Simulation summary

Crystal, Space group, Method, Remark, Activation barrier Ea for CO₂(ads) dissociation calculated with the RPBE functional [eV], "Ea(CO₂(g) dissociative adsorption, RPBE) [eV]", "Final-state energy EFS for CO₂ dissociation (adjacent fragments, RPBE) [eV]", DFT-RPBE transition state energy for dissociative chemisorption of CO₂ [eV]
Ac₂Pd₆Si(0001) slab, #164, RPBE, "on (0001), C next to Pd, O to Ac and Pd", 1.78, 1.47, 1.06, 1.47